Calculated properties

[rev-vdW-DF2] ScInSb2B3N3Te6 (space group P3): energy of formation = -0.75 eV per atom
[r²SCAN] BaAl12O19 (space group P6_3mc): energy of formation = -3.31 eV per atom
[r²SCAN+rVV10] K5InSe4 (space group Pmn21): energy of formation = -1.26 eV per atom
[r²SCAN] MnGaO3 (space group Pmma): energy of formation = -2.07 eV per atom
[GGA-PBEsol] Lu3Sc2Ge3 (space group P6_3/mcm): energy of formation = -0.87 eV per atom
[r²SCAN] Ba3AlN3 (space group C2/m): energy of formation = -0.87 eV per atom
[r²SCAN] MoTc2Si (space group P4_2/mmc): energy of formation = -0.21 eV per atom
[rev-vdW-DF2] CdZnIn4Sn2As8 (space group C2): energy of formation = -0.17 eV per atom
[r²SCAN+U] Li5CuO3 (space group P3m1): energy of formation = -1.70 eV per atom
[r²SCAN+U] Bi2CoMnO6 (space group C2/c): energy of formation = -1.51 eV per atom
[r²SCAN] HfSnO3 (space group R-3): energy of formation = -2.72 eV per atom
[DFT-LDA] TlPb (space group P6_3/mmc): energy of formation = 0.00 eV per atom
[r²SCAN+rVV10] CsGe2Br5 (space group P1): energy of formation = -0.97 eV per atom
[r²SCAN] BaO (space group F-43m): energy of formation = -2.66 eV per atom [observed: BaO (Fm-3m): formation enthalpy -554 kJ/mol (298 K)]
[r²SCAN] LiGa2Al4SnAs7 (space group R3m): energy of formation = -0.53 eV per atom
[HSE06+D3] HfO2 (space group R-3): energy of formation = -3.53 eV per atom [observed: HfO2 (phase not stated): formation enthalpy -1118 kJ/mol, or -3.862 eV/atom (298 K)]